Compound, Symmetry, Functional, Remark, Energy of mixing from CsLi2Cl2I and CsAg2Cl2I in the P21/m structure [meV/atom]
AgCl4Cs2I2Li3, P1, hybrid DFT (HSE06), doubtful: it includes the strain energy of another functional's geometry, -0.586